[HSE06 on r2SCAN geometries] one excess Mo atom in amorphous Si-rich silicon nitride (SiN) hydrogenated to 13 at.% H, averaged over the lowest-energy site in each cell (remark: not checked against measurements; the glass is a bond-switching model): (+2/+1) double donor level above the valence band = 0.54 eV, (+1/0) donor level above the valence band = 1.24 eV
[HSE06] zinc-blende GaP (F-43m), gallium-site antimony (Sb_Ga) (remark: a charge may not be stable): (0/−1) acceptor level above the valence band = 2.20 eV, (0/−1) acceptor level below the conduction band = 0.06 eV
[HSE06] wurtzite GaN, silicon–vacancy defect pair (Si_Ga–V_N), M_tot = 0 μ_B at q = +2, M_tot = 1 μ_B at q = +1 (remark: the pair isn't bound at some charges): (+2/+1) double donor level above the valence band = 2.30 eV, (+2/+1) double donor level below the conduction band = 0.92 eV
[HSE06] ZrO2 (Pca21), zirconium-site antimony (Sb_Zr) (remark: the host's gap may be too narrow; this method missed its lab check): (+1/−1) transition level above the valence band = 3.23 eV, (+1/−1) transition level below the conduction band = 2.30 eV
[r2SCAN+rVV10] Al adatom on free-standing monolayer GaSe (remark: such values missed their lab check): (+2/+1) double donor level above the valence band = -0.73 eV, (+2/+1) double donor level below the conduction band = 3.32 eV, ε(+2/+1) vs. vacuum = -6.81 eV, (+1/−1) transition level above the valence band = 1.93 eV, (+1/−1) transition level below the conduction band = 0.66 eV, ε(+1/-1) vs. vacuum = -4.15 eV
[r2SCAN] interstitial Mg in amorphous SiO2, averaged over the lowest-energy site in each cell (remark: not checked against measurements; a learned potential made the glass): (+2/0) transition level above the valence band = 3.44 eV
[r2SCAN with HSE06 band edges + a polaron self-interaction correction] rutile SnO2 (P42/mnm), Sc on Sn's site (remark: less sure for a partly filled d or f shell; the host's gap may be too narrow; this method missed its lab check): (0/−1) acceptor level above the valence band = 0.86 eV, (0/−1) acceptor level below the conduction band = 1.99 eV
[dielectric-dependent range-separated hybrid r2SCAN] vanadium on W's site in free-standing monolayer WS2 (2H) under 2% biaxial compression (remark: depends on the cell's size; such values missed their lab check): (+1/0) donor level above the valence band = 0.09 eV, (+1/0) donor level below the conduction band = 3.03 eV, ε(+1/0) vs. vacuum = -6.26 eV
[DD-RSH-CAM] GaAl7N8 (Cm), interstitial Ta, an ordered alloy (remark: a lower state may be missing; not converged with the cell's size; spin-orbit coupling matters here, and is left out; less sure for a partly filled d or f shell; a charge may not be stable; this method missed its lab check): (+1/0) donor level above the valence band = 4.39 eV, (+1/0) donor level below the conduction band = 1.60 eV, (0/−1) acceptor level above the valence band = 4.50 eV, (0/−1) acceptor level below the conduction band = 1.49 eV
[DD-RSH-CAM] BN (F-43m), tantalum in an interstitial position (Ta_i) (remark: a lower state may be missing; not converged with the cell's size; spin-orbit coupling matters here, and is left out; less sure for a partly filled d or f shell; the guest may have taken a host atom's site; this method missed its lab check): (+3/+1) transition level above the valence band = 2.31 eV, (+3/+1) transition level below the conduction band = 4.23 eV, (+1/−1) transition level above the valence band = 4.55 eV, (+1/−1) transition level below the conduction band = 1.99 eV
[PBEsol on r2SCAN geometries] interstitial Mn in amorphous SiO2, averaged over the lowest-energy site in each cell (remark: not checked against measurements; a learned potential made the glass; inside a band): (+3/+2) triple donor level above the valence band = -1.05 eV
[G0W0 from r2SCAN + r2SCAN relaxation energies] hexagonal La2O3 (P-3m1), Sn on La's site (remark: r2SCAN misplaces the host's 4f levels; the host's gap may be too narrow; not converged with the cell's size; not checked against measurements): (+1/−1) transition level above the valence band = 2.97 eV
[r2SCAN with HSE06 band edges] cubic BAs (F-43m), chromium in an interstitial position (Cr_i) (remark: a lower state may be missing; less sure for a partly filled d or f shell): (+1/0) donor level above the valence band = 0.65 eV, (+1/0) donor level below the conduction band = 1.17 eV
[HSEsol] monoclinic HfO2, hafnium-site lead (Pb_Hf), lowest-energy configuration for each charge state (remark: not checked against measurements): (+1/0) donor level above the valence band = 0.21 eV, pressure coefficient of the energy separation from the VBM up to the (+1/0) level = -1 meV/GPa, shift per unit pressure of the (+1/0) trap depth measured from the conduction band edge, EC − ET = 12 meV/GPa
[r2SCAN with HSE06 band edges] α-Si3N4 (P31c), silicon-site hafnium (Hf_Si), at the 6c position, 4 × N at ⟨d⟩ = 1.74 Å (remark: spin-orbit coupling matters here, and is left out; less sure for a partly filled d or f shell; an unsure finite-size correction; the carriers may be the host's own; a charge may not be stable; the host's gap may be too narrow): (−2/−3) triple acceptor level above the valence band = 5.68 eV, (−2/−3) triple acceptor level below the conduction band = 0.45 eV, (−3/−4) transition level above the valence band = 5.83 eV, (−3/−4) transition level below the conduction band = 0.30 eV
[HSE06] beta-Ga2O3 (C2/m), C on O's site, on the O site with 3 Ga neighbours at a mean 1.91 Å, net spin 0 μB at charge +2 and 1 μB at charge +1, in a metastable form at charge +1 (remark: one charge is never the lowest (negative U)): (+2/+1) double donor level above the valence band = 2.80 eV, (+2/+1) double donor level below the conduction band = 1.40 eV